Simulation summary

At the r2SCAN with HSE06's shift level, a-Hf0.12Te0.88O2 (remark: a learned potential made the glass) shows a calculated Tauc-plot optical bandgap of 3.57 eV and a n(633 nm) of 2.175. At the r2SCAN with HSE06's shift level, a-LaHfAlSiOxNy (La:Hf:Al:Si = 64:16:12:8, O:N = 55:45) (remark: a learned potential made the glass) shows a calculated Tauc-plot optical bandgap of 3.12 eV and a n(633 nm) of 2.288. At the r2SCAN with HSE06's shift level, a-Zr0.41Si0.28Hf0.23La0.08O1.96 (remark: a learned potential made the glass) shows a calculated Tauc-plot optical bandgap of 5.50 eV and a n(633 nm) of 1.980. According to r2SCAN with HSE06's shift, a-BaZrHfOxNy (Ba:Zr:Hf = 36:33:31, O:N = 70:30) (remark: a learned potential made the glass) has a calculated Tauc-plot optical bandgap of 3.41 eV and a n(633 nm) of 2.172. At the r2SCAN with HSE06's shift level, a-ZrHfSiAlOxNy (Zr:Hf:Si:Al = 55:32:7:6, O:N = 66:34) (remark: a learned potential made the glass) shows a calculated Tauc-plot optical bandgap of 3.52 eV and a n(633 nm) of 2.377. According to r2SCAN with HSE06's shift, a-Ga0.19Ge0.47Se0.34 (remark: a learned potential made the glass; this method failed a lab check: Tauc gap, between like materials) has a calculated Tauc-plot optical bandgap of 0.820 eV. At the r2SCAN with HSE06's shift level, amorphous Al36Hf36Si28 oxide (remark: a learned potential made the glass) shows a calculated Tauc-plot optical bandgap of 6.04 eV and a n(633 nm) of 1.785. At the r2SCAN with HSE06's shift level, amorphous Ge45Si16Se39 (remark: a learned potential made the glass; this method failed a lab check: Tauc gap, between like materials) shows a calculated Tauc-plot optical bandgap of 0.862 eV. At the r2SCAN with HSE06's shift level, amorphous Si61Sr39 oxide (remark: a learned potential made the glass) shows a calculated Tauc-plot optical bandgap of 6.14 eV and a n(633 nm) of 1.612. According to r2SCAN with HSE06's shift, amorphous Si81B19 oxide (remark: a learned potential made the glass) has a calculated Tauc-plot optical bandgap of 8.47 eV and a n(633 nm) of 1.450. According to r2SCAN with HSE06's shift, amorphous Ti36Ta32La18Ba14 oxide (remark: a learned potential made the glass) has a calculated Tauc-plot optical bandgap of 4.49 eV and a n(633 nm) of 2.101. According to r2SCAN with HSE06's shift, amorphous Ge53Ti22Si19Nb6 oxide (remark: a learned potential made the glass) has a calculated Tauc-plot optical bandgap of 4.91 eV and a n(633 nm) of 1.743.